DFT results

Q: What does LAK on r²SCAN geometries give for an O atom (bonded to 2 In, 1 Ga and 1 Zn; 3.73 Å from the defect) at interstitial H (charge +1; as a hydroxyl; nearest metals Ga at 2.3 Å, Zn at 2.5 Å, Zn at 2.6 Å, Ga at 2.6 Å and Zn at 2.8 Å) in a-InGaZnO₄ cooled at a rate of 270 × 10¹² K/s (remark: such values missed their lab check; a learned potential made the glass; includes a lasting rearrangement of the glass)?
A: The oxygen-17 quadrupolar coupling C_Q is 2.82 MHz.